Computed values

Within r²SCAN, the neutral Cu vacancy (V_Cu) in monoclinic Ni8CuSn2Sb [No. 8] (48-atom supercell) is found to have an average outward relaxation of the first-neighbor shell around the defect of -0.018 Å and a greatest distance moved by any host atom of 0.162 Å.